With MACE-MPA-0 (machine-learned potential), we obtain for In7NAs3P3 (R3m) (remark: without LO-TO splitting) a highest optical phonon frequency at Γ of 516 1/cm.